LiAgF4 in C2/c by DFT (r2SCAN) -> bulk modulus 41 GPa